First-principles data

Formula & Space group & Case & Theory & Result \\
\hline
Ti4Mo & I4/m & under uniaxial strain of +1.5% in the [100] direction, other dimensions fixed & r²SCAN & mean distance to the closest neighbouring atom 2.668 Å; d_min(Mo–first shell) 2.655 Å; first-shell Mo bond distance (max.) 2.687 Å \\
Zr6CuSn & Pm-3 & under uniaxial strain of +2% in the [111] direction, other dimensions fixed & r²SCAN & mean distance to the closest neighbouring atom 2.816 Å; d_min(Sn–first shell) 3.118 Å; first-shell Sn bond distance (max.) 3.144 Å \\